trigonal Sr₃LaAgMn₂O₉ in P3, trigonal by r2SCAN+U => incompressibility 121 GPa
SiC in Pnnm, carriers: holes by a model fitted to full electron-phonon transport (PBEsol, on bands fitted to HSE06's) => maximum p-type power factor (direction-averaged, from a model fitted to full matrix elements) 40 μW/(cm K²)
orthorhombic YHf₃N₅ in Cmcm, orthorhombic by r2SCAN meta-GGA => crystallographic density D_x 10.22 g/cm³, energy relative to competing phases -42 meV atom⁻¹, cohesive energy of the solid 7.23 eV atom⁻¹
orthorhombic BaMg₂Si₂O₇ in Cmcm, orthorhombic by HSE06 hybrid DFT => calculated direct band gap 6.25 eV
CaSnTe2 in C2/c by HSE06 hybrid DFT => calculated band gap 1.73 eV
BaMg4SnBi2 in R-3m, temperature: 300 by r2SCAN meta-GGA => c-axis κ_lat at 300 K from first-principles Boltzmann transport (r²SCAN) 3.80 W/mK
delafossite copper scandium oxide in R3̄m, rhombohedral, temperature: 300, mass of: Sc, mass: 114.8 by Boltzmann equation in r2SCAN, with Sc's mass set to 114.8 => r2SCAN Boltzmann-transport lattice thermal conductivity κ_lat at 300 K, averaged over x, y and z, with the mass of one element artificially changed 20.74 W/mK, largest principal value of the r2SCAN BTE lattice thermal conductivity tensor at 300 K with the mass of one element artificially altered 26.29 W/mK, κ_lat along the lowest-conductivity axis (T = 300 K, BTE, r²SCAN, mass of one atomic species changed) 17.97 W/mK, ratio of maximum to minimum directional lattice thermal conductivity at 300 K from the Boltzmann transport equation with r2SCAN and an altered atomic mass for one element 1.46, r2SCAN BTE isotope-pure κ_ph at T = 300 K, averaged over directions, with one element assigned a different mass 20.99 W/mK, r²SCAN BTE mode-averaged phonon linewidth normalized by frequency at 300 K with mass substitution on one element 1.89 %
orthorhombic CaNbO₃ in Pnma, orthorhombic by r2SCAN meta-GGA => shear modulus 82 GPa, E-modulus 214 GPa
monoclinic YInO₂F₂ in P2₁, monoclinic, (011) slab by r2SCAN meta-GGA => surface energy per unit area 1.02 J/m^2
rhombohedral GaAlGe₄As₂ in R3m, rhombohedral by HSE06 hybrid DFT => calculated band gap 1.00 eV
monoclinic Ba₃MgTe₂S₃ in P2₁, monoclinic by strained cells' levels (r2SCAN, without spin-orbit coupling) => electron DP constant 2.3 eV
orthorhombic Li₄ON₂ in Imm2, orthorhombic by linear response in r2SCAN => total EPC strength 0.21
tetragonal Mo₄ReSi₃ in I4/mcm, tetragonal, (301) slab by r2SCAN meta-GGA => surface energy per unit area 2.57 J/m^2
cubic tetrafluoromethane (CF₄) in I4̄3m, cubic, (110) slab by r2SCAN+rVV10 => surface energy per unit area 0.07 J/m^2
orthorhombic Be₅Ge₂N₆ in C222, orthorhombic by HSE06 hybrid DFT => calculated direct band gap 4.60 eV, crystallographic density D_x 4.33 g/cm³, energy relative to competing phases 44 meV atom⁻¹
hexagonal IrTa₃O₉ in P6₃22, hexagonal, gap: HSE06, wavelength: 589, thickness: 500 by r2SCAN meta-GGA => calculated Kane energy at the minimum direct band gap 0.08 eV